Computed values

Crystal	Space group	Case	Theory	Remark	Substitution energy [eV]
CoAl6Si2	P31m	Ni substituting for Si, 1 in 12	DFT-LDA	doubtful: it includes the strain energy of another functional's geometry	-1.15
CaOBr	-	Br-site Cl (Cl_Br) in a sheet, 1 out of 8	MACE-MPA-0 (machine-learned potential)	-	-0.46
fergusonite lanthanum orthoniobate	C2/c, monoclinic	Nb-site Lu (Lu_Nb), 1 out of 4	GGA-PBEsol	-	3.62
Nb2AsP	P1	Ti substituting for Nb (site 1 of 4), 1 in 12	SevenNet-l3i5 (machine-learned potential)	-	-0.37
Ca₂Sr₅	C2/m, monoclinic	Ca-site Hf (Hf_Ca), 1 out of 8	r²SCAN	-	2.90
Pt₃Sr₄P	Pmm2, orthorhombic	Sr-site Hf (Hf_Sr) (next to 4 P and 3 Pt), 1 out of 16	PET-MAD-S 1.6 (machine-learned potential)	-	0.88
Pt₂RhMg₃	P3̄m1, trigonal	Mg-site Cd (Cd_Mg) (next to 4 Pt and 4 Rh), 1 out of 24	BLYP	doubtful: it includes the strain energy of another functional's geometry	1.22
BiCu₂La₅	I4/mcm, tetragonal	Bi-site Pb (Pb_Bi), 1 out of 4	r²SCAN	-	0.62
SnPbS₂	R3̄m, rhombohedral	Sn-site Al (Al_Sn), 1 out of 7	HSE	-	-0.59
Ge₆Si₅C₃	Cm, monoclinic	C-site N (N_C) (next to 4 Ge), 1 out of 6	DFT-LDA	doubtful: it includes the strain energy of another functional's geometry	-1.01
Sn₂Cu₄Sc₃	P31m, trigonal	Cu-site Zn (Zn_Cu) (9-fold site), 1 out of 12	N12	doubtful: it includes the strain energy of another functional's geometry	-0.42
PdNb₂	Fmmm, orthorhombic	Nb-site W (W_Nb), 1 out of 18	r²SCAN	-	0.40
alpha-titanium aluminium carbide 312	-	Al-site Au (Au_Al), 1 out of 8	GGA-PBEsol	-	0.17
Nb6CN2	P312	F substituting for N (site 2 of 2), 1 in 6	OFR2	doubtful: it includes the strain energy of another functional's geometry	2.05
Nb₅Si₂P	Fmmm, orthorhombic	Si-site Ge (Ge_Si), 1 out of 8	r2SCAN+rVV10	-	0.64
Hf₈CN₄	R3̄m, rhombohedral	N-site As (As_N) (site 2 of 2), 1 out of 8	r2SCAN+D3(BJ)-ATM	doubtful: it includes the strain energy of another functional's geometry	4.21
Ni₅Pd₃Ge₄	Pm, monoclinic	Pd-site Pt (Pt_Pd) (site 1 of 3), 1 out of 6	SCAN+rVV10	doubtful: it includes the strain energy of another functional's geometry	0.06
Sc12ZrIn3	P4/mmm	Sn substituting for In (site 2 of 2), 1 in 6	r2SCAN+D3(BJ)-ATM	doubtful: it includes the strain energy of another functional's geometry	-0.51
Sn₃Au₂Pt	R3̄c, rhombohedral	Sn-site In (In_Sn), 1 out of 12	HSE	-	-0.20
HfPt2SSe5	P3m1	Te substituting for Se (site 5 of 5), 1 in 20	rMS-RPBEl	doubtful: it includes the strain energy of another functional's geometry	0.78
SnZrSe₄	I4̄, tetragonal	Sn-site Ga (Ga_Sn), 1 out of 5	r²SCAN	-	0.56
HfMgN₂	I4₁/amd, tetragonal	Mg-site Au (Au_Mg), 1 out of 8	vdW-DF2	doubtful: it includes the strain energy of another functional's geometry	5.67
Zn2GeO4	R-3	Sb substituting for Ge, 1 in 6	OFR2	doubtful: it includes the strain energy of another functional's geometry	2.47
Zn₅CdSe₄Te₂	Cm, monoclinic	Zn-site Au (Au_Zn) (site 5 of 5), 1 out of 15	r²SCAN	-	2.20
NiMn₅S₈	I4̄m2, tetragonal	Mn-site Cu (Cu_Mn) (4-fold site), 1 out of 10	HSE	doubtful: it includes the strain energy of another functional's geometry	0.35
Fe3PtPdNi3	P4mm	Cu substituting for Pd, 1 in 4	GGA-PBEsol	-	0.32
SnCd₃Se₄	I4̄2m, tetragonal	Sn-site Tl (Tl_Sn), 1 out of 4	DFT-LDA	doubtful: it includes the strain energy of another functional's geometry	0.03
Al₃Pd₂PtZr₃	P31m, trigonal	Pd-site Au (Au_Pd), 1 out of 6	r²SCAN	-	0.07
chalcopyrite AgGaSe2	I-42d	Sn substituting for Ga, 1 in 8	r2SCAN+rVV10	doubtful: it includes the strain energy of another functional's geometry	1.56
Ge3Si3C4	Imm2	Ga substituting for Ge (site 1 of 3), 1 in 15	r2SCAN+rVV10+SOC	doubtful: it includes the strain energy of another functional's geometry	-1.09
ordered Hf₁.₅Ti₁.₅Al	Pmmm, orthorhombic	Al-site Ge (Ge_Al), 1 out of 8	PET-MAD-S 1.6 (machine-learned potential)	-	-0.63
fluorite-type purple gold	-	Al-site Ta (Ta_Al), 1 out of 32	HSE	doubtful	1.84